Calculated properties

Within HSE06, C(B) in AlTaB (C2/c, #15) (1/10 substitution) (remark: doubtful: it includes the strain energy of another functional's geometry) is found to have a substitution energy of 1.94 eV.
Within HSE12s, the (010) surface of FeTi5N6 (C2/m, #12) (film thickness 13.4 Å) (remark: not the ground state; doubtful: this k-mesh is coarse for a metal) is found to have an electron work function of 3.34 eV.
Within LDA, In substituting for Sn (site 5 of 5) in Sn5Ge3Si4 (Pm) (1 in 10) (remark: doubtful: it includes the strain energy of another functional's geometry) is found to have a substitution energy of 0.23 eV.
Within r2SCAN, the (001) surface of Ni4Co (I4/m, #87) (film thickness 6.9 Å) is found to have a mean nearest-neighbour (NN) spacing of 2.403 angstrom, a slab thickness d between the centres of the outermost atoms of 5.199 angstrom and a minimum distance between any two atoms of 2.395 angstrom.